First-principles data

Q: What does r2SCAN+rVV10 give for HgVAsO6 in P3?
A: The net magnetization is 0.0 μB per atom.

Task: estimate the r2SCAN+rVV10 result for ZrCuSiAs-type LaZnAsO.
Answer: average volume per atom 19 Å^3/atom

Task: estimate the r2SCAN+rVV10 result for sodium tetrathiotantalate in P-42_1c.
Answer: net magnetization 0.0 μB per atom

Q: What does a learned potential, Reuss's bound at 300 K, on a structure that the potential relaxed and DFT didn't give for MoZn9 in C2/m?
A: The K_R (300 K, MLIP) is 91.8 GPa.

Q: What does r2SCAN give for YAl in Cmcm?
A: The ⟨σ_abs⟩/V over the 700–1350 nm band for a small sphere in H₂O is 7.2 μm² per μm³ and the ⟨σ_abs⟩/V over the 400–700 nm band for a small sphere in H₂O is 22.6 μm² per μm³.

Task: estimate the r2SCAN result for Rh2FeIn in P4/mmm.
Answer: heat of formation -0.4 eV per atom

Q: What does r2SCAN give for Zr5BeSn3 in P6_3/mcm?
A: The heat of formation is -0.6 eV per atom.

Q: What does HSE06 give for cadmium thiogallate (CdGa2S4)?
A: The computed minimum direct band gap is 3.37 eV.
As measured, CdGa2S4 (I-4) has a smallest direct gap of 3.25 eV (thiogallate, 300 K, forbidden transition, optical).

Task: estimate the r2SCAN result for K2PdPb in Fm-3m.
Answer: heat of formation 0.3 eV per atom

Task: estimate the DD-r2SCANH with spin-orbit coupling result for La3GaO6 in Cmc21.
Answer: smallest vertical gap relative to the band gap E_g, both from DD-r2SCANH 0.13 eV

Task: estimate the HSE06 result for Pb3ZrO6 in R3.
Answer: computed minimum direct band gap 3.02 eV and computed E_gap with SO coupling 2.98 eV

Q: What does PBEsol give for stannous chlorofluoride in P4/nmm?
A: The heat of formation is -1.7 eV per atom.

Q: What does RPBE give for Mo5NiGe2 in I4/mcm (compare: mixture)?
A: The V_0 (RPBE) is 15.00 Å^3/atom and the energy of formation E_f at the RPBE level is -0.076 eV per atom.

Task: estimate the r2SCAN result for ordered In0.5Ga0.5I in Amm2.
Answer: electronic dielectric constant 9.24

Q: What does r2SCAN give for Na2Sr2Ti4VSi2O16(PO4) in Pc?
A: The maximum electromechanical coupling coefficient k_t² is 4.9 %, the maximum longitudinal piezoelectric strain coefficient is 8.2 pC/N, the highest longitudinal piezoelectric stress constant is 1.19 C/m2, the largest transverse piezoelectric stress coefficient e31,f of a film clamped in plane is 0.28 C/m2, the highest longitudinal piezoelectric g constant is 47.7 mV m/N and the maximum energy harvesting figure of merit e31,f²/ε is 0.5 GPa.

Q: What does r2SCAN+rVV10 give for CaLaOs4B4 in P4/mmm?
A: The mass density is 10.23 g cm⁻³, the energy above the lowest-energy combination of other phases is 77 meV/atom, the atomization energy per atom is 6.94 eV per atom and the D(E_F) is 0.55 per eV per atom.